According to HSE06 on r2SCAN+rVV10 geometries, V-doped 2H-MoS2 (P63/mmc) with 4.17% of Mo sites substituted (7.7×10²⁰ cm⁻³) (bulk layered compound, periodic impurities in the neutral charge state, lattice vectors from r2SCAN+rVV10 before doping, SOC off) (remark: this method missed its lab check) has an optical effective mass along c (undoped host with as many holes in rigid bands) of 0.991 m_e and an optical effective mass perpendicular to c (undoped host with as many holes in rigid bands) of 0.732 m_e.

According to HSE06 on r2SCAN+rVV10 geometries, rock salt AlN with Ca on 8.33% of the cation sites and V on 4.17% of the cation sites (stress-free, one quasi-random Al42Ca4V2N48 cell) (remark: this method missed its lab check) has a calculated band gap (counting any defect levels) of 1.7 eV.

According to ωB97M(2)//PBE0-D3(BJ), the gas-phase reaction PdCp(allyl) + H2O → Pd(allyl)(OH) + CpH (remark: not checked against measurements) has a reaction enthalpy at 298 K of 146.2 kJ/mol.

At the HSE06 ΔSCF on r2SCAN+rVV10 geometries level, an N atom (bonded to 3 H, and to Si of the surface; donating an H bond to N) of intact adsorbed NH3 on amorphous Si3N4 with NH2 and NH surface densities of 4.3 and 4.3 nm⁻², respectively (areal coverage of 0.86 per square nanometer) (remark: not checked against measurements; one small patch, and a learned potential made the glass; the surface is metastable, as it has a lower form) shows a core-level N 1s binding-energy shift (relative to N bonded to 3 H in gaseous NH3) of -0.85 eV.

At the DFT-HSE06 level, the vacancy–Al complex (V_In–Al_Zn) in monoclinic indium gallium zinc oxide (InGaZnO4) (space group #10) (Ga and Zn ordered in rows, charge -1, spin 1/2, on the In site with 6 O at a mean 2.19 Å, about Cs symmetry, nucleus: Zn with 5 O at 1.96 to 2.22 Å, 2.02 Å from the atom with the most spin) (remark: the isotropic part lacks core polarization) shows a principal ⁶⁷Zn hyperfine value (smallest in size) of -13.3 MHz, a principal ⁶⁷Zn hyperfine value (middle in size) of -18.8 MHz and a principal ⁶⁷Zn hyperfine value (largest in size) of -19.1 MHz.

At the optB88-vdW//rev-vdW-DF2 level, atomic H adsorbed on Al/Ni-terminated NiAl(110) precovered with 6.4 CN per nm² (0.94 nm² cell) (remark: the same calculation in rev-vdW-DF2 missed its lab check on clean surfaces) shows a formation energy (against H2(g)) of -0.06 eV and a change in adsorption energy from the clean surface (positive if weaker) of 0.19 eV.

At the r2SCAN + spin-orbit coupling + Boltzmann transport with a constant mean free path level, tetragonal TaPd (space group #129) (DFT-r2SCAN optimised crystal structure) (remark: not checked against measurements) shows a transverse orbital magnetoresistance Δρ/ρ (averaged over three axes, with field times mean free path at 100 T nm) of 0.90 %, a transverse orbital magnetoresistance Δρ/ρ (averaged over three axes, with field times mean free path at 1000 T nm) of 28 %, a longitudinal orbital magnetoresistance Δρ/ρ (averaged over three axes, with field times mean free path at 100 T nm) of 0.21 % and a longitudinal orbital magnetoresistance Δρ/ρ (averaged over three axes, with field times mean free path at 1000 T nm) of 7.6 %.

According to DD-PBE0, molecular O2 trapped interstitially in an amorphous In/Ga/Zn oxide, In:Ga:Zn = 3:1:1 (void-adjacent site where it sits as triplet O2 in charge state 0, neither O bonded to a metal) (remark: a learned potential made the glass; not checked against measurements, and a related check on crystals missed; one site in one model; includes a lasting rearrangement of the glass) has an effective correlation energy U of -0.04 eV.

At the PBE0-D3(BJ)/SMD//B3LYP-D4 level, the aqueous oxidation of the Si-As bond of SiH2(OH)-AsH2 (a cluster model of arsenic-doped silicon) by HO2⁻ (reactants plus 3 explicit H2O, etchant conc. 1 M, multistep oxidative route) (remark: this method missed its lab check; the change with temperature is unreliable) shows a log10 of the Eyring rate per bond in s⁻¹ (80 °C, 1 mol/L of etchant) of 6.5.

At the DFT-PBEsol level, the hcp Ru(0001) / L12 Al3Zr(111) junction (listed from the bottom up, matched at 13:3 surface cells, strained by up to 1.3%, each crystal's close-packed rows turned from the last one's by 16°) (remark: the same calculation in r2SCAN missed its lab check; an idealized interface) shows a work of adhesion (between the lower Ru and the upper Al3Zr) of 3.97 J/m².

According to vdW-DF2, tris(N,N'-diisopropylformamidinato)yttrium adsorbed on bare Cu(111) (adsorbed without dissociation, 0.67/nm²) (remark: the same calculation in r2SCAN+rVV10 missed its lab check) has an adsorption energy (negative if bound) of -0.96 eV.

At the rev-vdW-DF2//r2SCAN+rVV10 level, the reaction Zr(HCOO)* + HCOOH(g) → Zr(HCOO)2* + H* (on O) at a top Zr atom (originally bonded to 6 O) on bare monoclinic ZrO2(-111) (1.33 nm² cell) (remark: not checked against measurements; a state may be metastable) shows a reaction energy of the ligand's uptake of -1.66 eV.

At the harmonic transition-state theory on RPBE//rev-vdW-DF2 level, the reaction cyclo[C(CH3)CH2CH2CHCHCH]* → cyclo[C(CH3)CH2CHCHCHCH]* + H* on Mo(110) shows a log10 of the forward rate constant in s⁻¹ (200 °C) of 11.8, a log10 of the forward rate constant in s⁻¹ (300 °C) of 12.1, a log10 of the forward rate constant in s⁻¹ (400 °C) of 12.3, a log10 of the backward rate constant in s⁻¹ (300 °C, per site at unit coverages) of 6.6 and a log10 of the reaction probability per collision from the gas (300 °C) of -0.2.

At the r2SCAN+rVV10//rev-vdW-DF2 level, the reaction 2 NH* → NH2* + N* on N-terminated ε-TaN(10-11) (remark: the same calculation in rev-vdW-DF2 missed its lab check; a much lower path may exist) shows an activation barrier from the separately adsorbed reactants of 2.05 eV.

At the r2SCAN with HSE06 band edges level, C on O's site in B-Nb2O5 (space group C2/c) (on the 8f site with 2 Nb neighbours at a mean 1.94 Å) shows a zero phonon line (hole capture at charge -2) of 2.84 eV, a relaxation energy (hole capture at charge -2) of 0.92 eV, a mean phonon energy (hole capture at charge -2) of 62 meV, a classical barrier to nonradiative capture (hole capture at charge -2) of 0.99 eV and an emission width at 300 K (hole capture at charge -2) of 0.62 eV.

According to LAK + Boltzmann transport with a constant mean free path, hexagonal YZnAl (space group #194) (DFT-r2SCAN optimised crystal structure) (remark: the same calculation in r2SCAN missed its lab check) has an ordinary weak-field Hall coefficient at 295 K (negative if electron-like) (field along a) of 2.24 ×10⁻¹⁰ m³/C, an ordinary weak-field Hall coefficient at 295 K (negative if electron-like) (field along c) of 0.962 ×10⁻¹⁰ m³/C and an ordinary weak-field Hall coefficient at 295 K (negative if electron-like) (averaged over directions) of 1.81 ×10⁻¹⁰ m³/C.